Calculated properties

formula & symmetry & case & functional & enthalpy relative to the C2/m phase [meV atom⁻¹] \\
\hline
selenium (Se) & P3121 & at 4.5 GPa & DFT (PBE) & -78.92 \\